Computed values

Q: What does DFT-PBEsol give for the band of the rock of CH2 bonded to two C (mixed with the Si-O stretch of OH bonded to Ir and Si; bend of CH bonded to two C and Ir; the 2nd highest in wavenumber of 5 such; one mode per cell) at the reacting site after the step O-H* + Ir(EtCp)(cod) → O-Ir(cod)* + EtCpH (cod = 1,5-cyclooctadiene) on α-cristobalite SiO2(101) slab bearing 4.9 single silanols (≡Si-OH) per square nanometer of surface (1.6 nm² cell) (remark: not checked against measurements; another conformer than in r2SCAN+rVV10; the product may have lower forms)?
A: The IR intensity per cell with the field normal to the surface is 0.2 km/mol.

Q: What does rev-vdW-DF2 give for the band of the C-H stretch of CH bonded to two C (5 modes per cell) at the reacting site after the step Si-H* + SiPh(OMe)3 → Si-SiPh(OMe)2* + MeOH on Si(100)-(2×1):H with one H bonded to each Si of every dimer (1.2 nm² cell) (remark: not checked against measurements; the product may have lower forms)?
A: The IR intensity per cell with the field normal to the surface is 7.0 km/mol.